Simulation summary

Calculations on a surface Al atom (bonded to H and 3 O; 0.6 Å above the adsorbate-free surface's top heavy atom) beside reacted SiH3(NEt2) (split into C4H12NSi (on Al and O) and H (on Al)) on bare α-Al2O3 (0001) substrate (coverage 0.73 per nm²) with PBEsol ΔSCF on r2SCAN+rVV10 geometries (remark: its lab check passed, but had no case like this; other products may be lower) yield a core-level Al 2p3/2 binding-energy shift (relative to the substrate's own line) of -0.38 eV.